{"compound": "AsClFe₂", "system": "free-standing 2D crystal", "method": "PBEsol", "magnetic moment [μB/atom]": 1.19}
{"compound": "Zn2Al2O5", "space_group": "P63/mmc", "method": "SevenNet-l3i5 (machine-learned potential)", "shear modulus (Hill average) [GPa]": 58.88, "Young's modulus (Hill average) [GPa]": 158.7, "elastic constant C11 [GPa]": 248.4, "elastic constant C12 [GPa]": 158.3, "elastic constant C13 [GPa]": 102.4, "elastic constant C33 [GPa]": 346.0}
{"compound": "Mn₂Sb₂Te₅", "space_group": "P-3m1, #164", "system": "sheared by +1.5% between the [1-100] and [0001] axes", "method": "LDA", "density of states within about 0.2 eV of the Fermi level [states/eV per atom]": 0.163, "spin polarisation near the Fermi level [%]": 21.82, "largest spin moment on one atom [μB]": 4.623}
{"compound": "GeSnO4", "space_group": "Cmmm", "method": "LDA", "remark": "without LO-TO splitting", "highest zone-center phonon [cm-1]": 797}